Mg2Y3In (110) (space group P4/mmm, No. 123), 10.6 Å thick by HSE06 → calculated bandgap energy 0.00 eV
PdSn4 (101) (space group P4/nbm, No. 125), 8.5 Å thick by v2-sregTM → calculated bandgap energy 0.00 eV
AuSn5P4 (100) (space group I4/mmm, No. 139), 3.9 Å thick by HSE06 → calculated bandgap energy 0.00 eV
Hf2Ni2AlSb (space group I-42d, No. 122) by WC → calculated bandgap energy 0.50 eV
CaFeNiAs2, (100) film, about 8 Å thick, with Bi for the outermost As by PBEsol+DMFT → calculated bandgap energy 0.00 eV
NaRuBi2O6 (001) (space group P2_1/c, No. 14), 16.0 Å thick by PBEsol (remark: not the ground state) → calculated bandgap energy 0.00 eV
BaPd2SnSb (space group P4/nmm, No. 129) by HSE06 → calculated bandgap energy 0.00 eV
WPd4 (space group I4/m), (001) surface, 7.6 Å film by r²SCAN+SOC → calculated bandgap energy 0.00 eV